Simulation summary

Compound & Theory & Shortest Co-Si distance (adsorbate Co, surface Si) [Å] & Shortest Co(adsorbate)–Co(surface) bond length [Å] & Shortest C-Si distance (adsorbate C, surface Si) [Å] & Shortest C-Co distance (adsorbate C, surface Co) [Å] & Longest Co–C bond in the adsorbed species [Å] & Longest C–C bond in the adsorbed species [Å] \\
\hline
CoCp(CO) adsorbed on Si-terminated CoSi2(111) & rev-vdW-DF2 & 2.30 & 2.44 & 2.02 & 1.94 & 2.36 & 1.50 \\